Calculated properties

Task: estimate the rev-vdW-DF2 result for CH3C(CH)OH/Mo(110).
Answer: shortest C–Mo bond length between adsorbate and surface 2.18 Å, shortest H–Mo bond length between adsorbate and surface 2.14 Å, shortest O–Mo bond length between adsorbate and surface 2.20 Å, largest C-H bond length inside the adsorbate 1.14 Å, max. C-C bond length (adsorbate) 1.51 Å and C-O bond length of the adsorbed species 1.48 Å